Computed values

We ran PBEsol on CsCl-type RuSi [Pm-3m] (-3.6% uniaxial strain along [111]) and found that its lowest q = 0 optical phonon frequency ν_opt (minus sign if imaginary) is 205.3 1/cm.
When rock-salt copper monoxide is calculated with PBEsol+DMFT, the largest lasting magnetic moment of any d shell in the paramagnetic regime is 0.921 μ_B and the largest unscreened (instantaneous) d-shell local moment is 0.962 μ_B.